Computed values

Formula, Space group, Functional, Result, experiment
Bi₂O₂(SO₃), P1, r2SCAN shifted to the HSE06 gap, refractive index at 589 nm (at 46° from c) 2.21; refractive index at 589 nm (at 34° from b) 2.31; refractive index at 589 nm (at 45° from a) 2.36, -
RbK₃ZnSb₂, P6₃/mmc, r2SCAN+rVV10 shifted to the HSE06 gap, refractive index at 589 nm (across c) 2.64; refractive index at 589 nm (along c) 4.11, -
C₃H₅NO₂SZn, P2₁2₁2₁, r2SCAN+rVV10 shifted to the HSE06 gap, refractive index at 589 nm (along a) 1.86; refractive index at 589 nm (along b) 1.80; refractive index at 589 nm (along c) 1.86, -
Nb₄SiSe₈, R3m, r2SCAN shifted to the HSE06 gap, refractive index at 589 nm (across c) 3.33; refractive index at 589 nm (along c) 3.39, -
blödite-type Na₂Ni(SO₄)₂·4H₂O, -, r2SCAN+U shifted to the HSE06 gap, refractive index at 589 nm (at 23° from c) 1.54; refractive index at 589 nm (at 33° from a) 1.55; refractive index at 589 nm (along b) 1.55, "refractive index 1.52 (at 589 nm, middle principal value)"
Sr₅In₂As₆, Pbam, r2SCAN+rVV10 shifted to the HSE06 gap, refractive index at 589 nm (along a) 3.53; refractive index at 589 nm (along b) 3.57; refractive index at 589 nm (along c) 3.70, -
Cu₄TiTe₄, I-42m, r2SCAN shifted to the HSE06 gap, refractive index at 589 nm (across c) 5.19; refractive index at 589 nm (along c) 4.84, -
CoMo₂Sb₂O₁₀, C2/c, r2SCAN+U shifted to the HSE06 gap, refractive index at 589 nm (along b) 2.28; refractive index at 589 nm (nearly perpendicular to the ab plane) 2.39; refractive index at 589 nm (at 6° from a) 2.52, -